Calculated properties

cubic VSi (space group P213) / r²SCAN / computed E_gap 0.00 eV
triclinic Cs2Bi2O5 (space group P1), -0.75% [100] uniaxial strain / GGA-PBEsol / volume 23.3 Å^3/atom
tetragonal ordered In0.25Ga0.25Al0.5Sb (space group I-4) / GGA-PBEsol / E_form -0.10 eV per atom
tetragonal YTiRh2 (space group P4/mmm) / PET-OMat-S (machine-learned potential) / volume 17.5 Å^3/atom